Simulation summary

MgZnSc4O8 (F-43m) (-2.4% uniaxial strain along [001]) was studied in GLLB-SC, where its directional harmonic mean hole mass ⟨1/mh*⟩⁻¹ equals 1.691 m₀.

Within PBE+D3(BJ), AlBNAs (P6̄m2) is found to have an electron effective mass of 0.24 m₀.

HgCsAs₃O₆ (R3) was studied in r2SCAN+D3(BJ), where its directional harmonic mean hole mass ⟨1/mh*⟩⁻¹ equals 0.940 m₀.

Within rSCAN, the magnesium tin oxide Mg₃SnO (Pm3̄m) is found to have a calculated E_gap of 0.00 eV.